crystal, system, theory, remark, smallest bond length d(Ti–N) [Å], longest Ti–N bond length [Å], length of the shortest titanium–oxygen bond to the adsorbate [Å], longest Ti–O(ads) bond length [Å]
NH-terminated TiN(111) (1 ML of NH on the sites of the next N layer), "surface Ti atom (bonded to 3 N, and to 2 O of the adsorbate; 0.9 Å above the adsorbate-free surface's top heavy atom) beside intact adsorbed RuO4, adsorbate coverage of 1.08 per nm²", r²SCAN+rVV10, an idealized termination; a bond of the surface opens, 1.92, 2.03, 1.92, 1.93